According to r2SCAN, GaAs–GaSb mixed crystal with 20% GaSb and Be impurities at a density of 10^18.16 cm⁻³ (growth conditions: 400 °C, anion share 0.55) has a log₁₀(p/cm⁻³) of 18.16, an acceptor energy level of 0.0181 eV and a solute supersaturation Δμ of -0.601 eV.

At the PBEsol level, SmInO3 (R-3, #148) shows a V/N of 14 Å^3/atom.

According to r2SCAN, TlVO2(TeO3) (Pna21, #33) has a net magnetization of 0.0 μB/atom.

As measured, Ca2SiO4 (II, orthorhombic) has a density of 3.28 g/cm³ (298 K). According to r2SCAN, dicalcium silicate (Fddd, #70) has a calculated density of 3.12 g/cm3, a decomposition energy (negative if stable) of 20 meV/atom and an atomization energy per atom of 6.19 eV per atom.

At the HSE06 level, Tl3VSe4 (I-43m, #217) shows a calculated smallest direct gap of 2.30 eV.

At the PBE level, LaN2 (I4/mmm, #139) (treated as non-magnetic) shows a V/N of 15 Å^3/atom.

According to r2SCAN+rVV10, cubic Na3SbSe4 (I-43m) has an E_form of -0.9 eV per atom.

According to r2SCAN, Ti4Cd5N3 (R-3m, #166) has a V/N of 15 Å^3/atom.